Simulation summary

Compound & Method & Remark & Diffusion barrier for hops on the terrace above the step [eV] & Diffusion barrier for hopping along the lower step edge [eV] & Activation energy for hopping down over the step edge, starting at the upper edge [eV] & Additional step-edge barrier for hopping down, taken as descent saddle energy minus terrace saddle energy [eV] & Step-down diffusion barrier via atomic exchange, relative to the upper-edge site [eV] & Ehrlich–Schwöbel barrier via atomic exchange (saddle-point energy at the step minus that on the terrace) [eV] \\
\hline
isolated Cu adatom at an Bi-alloyed A-type step edge on Cu(111) (Bi in alternate edge sites) & r2SCAN+rVV10 & this method missed its lab check on barriers; the adatom is metastable, as it's lower once it enters or rearranges the surface; the added element's arrangement is assumed & 0.081 & 0.253 & 0.933 & 0.852 & 0.453 & 0.373 \\